clean amorphous HfO2 surface, reaction Hf(HCOO)2* + HCOOH(g) → Hf(HCOO)3* + H* (on O) at a top Hf atom (originally bonded to 5 O), cell area 1.19 nm² by ωB97M-V//r2SCAN+rVV10 (remark: not checked against measurements; a state may be metastable; one patch of a glass that a learned potential made) -> reaction energy of the ligand's uptake -0.87 eV
polar orthorhombic (Pca21) Hf0.5Zr0.5O2 with Lu on 6.25% of the cation sites and compensating vacancies on 1.56% of the O sites, stress-free, one quasi-random Hf15Zr15Lu2O63 cell by HSE06 on r2SCAN+rVV10 geometries (remark: not checked against measurements) -> calculated band gap Eg (counting any defect levels) 4.93 eV
copper [Fm-3m, cubic], under equibiaxial tensile strain in the (110) plane, relaxed along the normal by DFT-r2SCAN -> separation r(Cu–Cu) of the neighboring atoms pulled apart most when biaxially strained by 0% 2.527 Å, separation r(Cu–Cu) of the neighboring atoms pulled apart most when biaxially strained by 0.8% 2.547 Å, separation r(Cu–Cu) of the neighboring atoms pulled apart most when biaxially strained by 2% 2.577 Å, separation r(Cu–Cu) of the neighboring atoms pulled apart most when biaxially strained by 4% 2.628 Å, separation r(Cu–Cu) of the neighboring atoms pulled apart most when biaxially strained by 6% 2.678 Å
HfSiO4 [I41/amd], Ge on Hf's site, charge -1, spin 1/2, about C2v symmetry, nucleus: O with 1 Si at 1.60 Å and 1 Hf at 2.01 Å, 2.64 Å from the atom with the most spin, mean of 2 alike by DD-PBE0 on HSE06 geometries (remark: this charge is never the stable one) -> a_iso(¹⁷O) -10.3 MHz, axial component of the ¹⁷O hyperfine tensor, (A∥ − A_iso)/2 -4.22 MHz, ¹⁷O NQCC -3.46 MHz, net spin within the atom's Voronoi cell 0.029 electrons
columbium [Im-3m, cubic], exchange of a solute Sn atom with a neighboring Nb vacancy, 2.86 Å hop along (0.5, 0.5, 0.5) in fractional coordinates by DFT-PBEsol (remark: not checked against measurements) -> forward hop barrier 0.77 eV
an isolated pair of neutral Y atoms, lowest electronic state found, spin-unrestricted by scalar-relativistic Hartree-Fock (remark: unlike r2SCAN's) -> net number of unpaired electrons at 1.1 Å 4, net number of unpaired electrons at 2 Å 4, net number of unpaired electrons at 2.2 Å 4, net number of unpaired electrons at 2.6 Å 2
InGaZnO4 in a low-density amorphous state at 5.24 g/cm³, O atom (bonded to 1 In, 1 Ga and 1 Zn; 3.79 Å from the defect) at an O vacancy holding one H (charge -1; as H on metal; the missing O was bonded to 2 In and 2 Zn; nearest metals Zn at 2.1 Å, In at 2.2 Å, In at 2.3 Å, Zn at 2.3 Å and Ga at 3.4 Å) by DFT-r2SCAN (remark: such values missed their lab check; a learned potential made the glass; it may ionize in a larger cell; metals trap two of the electrons, and in HSE06 such forms are almost never as stable as charge +1) -> ¹⁷O quadrupole coupling C_Q (eQV_zz/h) 4.84 MHz, EFG asymmetry parameter η 0.51
OAc elimination from gaseous Mo(OAc)3⁺ yielding Mo(OAc)2⁺ by ωB97M-V//ωB97X-D3(BJ) (remark: not checked against measurements) -> ΔE of dissociation at 0 K 4.31 eV
4H-carborundum, Ga_Si, 4H polytype, Si(h) site, q = -1, no phonon-carrier scattering, defect concentration 1×10²⁰ cm⁻³, T = 300 K, RTA by HSE06 (partly with r2SCAN force constants) + T-matrix and Boltzmann transport (remark: the same calculation in r2SCAN missed its lab check on dopants that give free carriers; the defect's scattering is probably a little low; from a small supercell, whose images affect the defect strongly) -> phonon frequency at 50% cumulative lattice thermal conductivity 2.7 THz, Λph at 50% cumulative κph 1300 nm
layered hexagonal phase of AlN with a lanthanum cation fraction of 16.7%, constrained to stay flat, epitaxially strained to the (0001) plane of the wurtzite phase at +3% biaxial strain, single Al40La8N48 SQS by DFT (LDA) (remark: not checked against measurements) -> energy above the wurtzite film 273.9 meV per formula unit
thermal atomic layer deposition of Al3Sc from ScI3, followed by AlI3 and then H2, on the mixed Al/Sc-terminated Al3Sc(111) surface, doses: 10 Pa for 2 s then 100 Pa for 10 s then 100 Pa for 10 s, with 5 s purges by a mean-field microkinetic model on optB88-vdW//rev-vdW-DF2 (worse than guessing on published processes) (remark: this model missed its lab check; etching; that may be false, as this functional puts deposition too far uphill; the amount may depend on the film's assumed reach) -> net growth per cycle (GPC) of Al at 400 °C -11 atoms/nm², net growth per cycle (GPC) of Sc at 400 °C -3.8 atoms/nm²
WF6 adsorbed on Mo(110), with half a layer of O in threefold hollows (2×1), coverage 0.89 per nm², intact by vdW-DF2 (remark: not checked against measurements) -> adsorbate binding energy Eb (more negative = stronger binding) -0.34 eV
an isolated pair of neutral S and Pd atoms, lowest electronic state found, head-on collision, by centre-of-mass energy by scalar-relativistic MP2 (remark: not checked against measurements) -> distance of closest approach at 1 eV 1.636 Å, distance of closest approach at 3 eV 1.569 Å, distance of closest approach at 10 eV 1.430 Å, distance of closest approach at 30 eV 1.240 Å, distance of closest approach at 100 eV 1.004 Å, distance of closest approach at 300 eV 0.790 Å
gaseous RhCl3, 10 Pa in 100 Pa of N2 by unimolecular rate theory on PBE0-D3(BJ) (remark: the same calculation in ωB97M-V missed its lab check on main-group rates; the vapour is mostly oligomers, which may decompose faster; faster routes may be missing; the fastest channel needs a change of spin, so may be far slower; a ground state's spin is unsure) -> log10 of an upper bound on the summed one-step unimolecular decomposition rates via monomers in s⁻¹ at 100 °C -20.4, log10 of an upper bound on the summed one-step unimolecular decomposition rates via monomers in s⁻¹ at 200 °C -12.3, log10 of an upper bound on the summed one-step unimolecular decomposition rates via monomers in s⁻¹ at 300 °C -7.2, log10 of an upper bound on the summed one-step unimolecular decomposition rates via monomers in s⁻¹ at 400 °C -3.6, temperature at which an upper bound on the total one-step unimolecular decomposition rate by way of monomers reaches 0.01 s⁻¹ 475 °C
vacant O site near the boundary between non-crystalline Al2O3 and non-crystalline InGaZn4O7, within non-crystalline Al2O3, 0.2 Å from interface no. 1 by DFT-HSE06 (remark: one site in one model; shallow levels aren't counted; a nearby site is lower; a lower state of another sort isn't counted; a lower structure may be missing) -> thermodynamically stable charge state for all Fermi levels in the gap of amorphous InGaZn4O7 2 e
gas-phase ligand exchange Rh(Me-amd)(CO)2 + BH3 → RhH(CO)2 + BH2N(C(CH3)(NCH3))(CH3), Me-amd: N,N'-dimethylacetamidinate by PW6B95-D3(BJ)//ωB97X-D3(BJ) (remark: not checked against measurements) -> heat of reaction ΔH at 298 K -27.1 kJ/mol